[DFT-r2SCAN] InSn5 [Cmmm]: ρλ along the worst axis = 7.76 ×10⁻¹⁶ Ω m²
[DFT-r2SCAN] Ba2SrAu2 [P4/mbm]: ρλ along the worst axis = 33.9 ×10⁻¹⁶ Ω m²
[DFT-r2SCAN] Hf₂InN [#160]: ρλ along the worst axis = 23.1 ×10⁻¹⁶ Ω m²
[DFT-r2SCAN] Mg₅Pd₄Zn₄ [#87]: ρλ along the worst axis = 14.7 ×10⁻¹⁶ Ω m²